First-principles data

r2SCAN+rVV10 run on Ge2S5Sc2 (space group P-3m1), nanosheet, 2 layers finished: energy of cleavage = 0.28 J/m^2
DFT-PBE run on TiTa2 (space group P-3m1), (0001) surface, 11.3 Å film finished: WF = 3.77 eV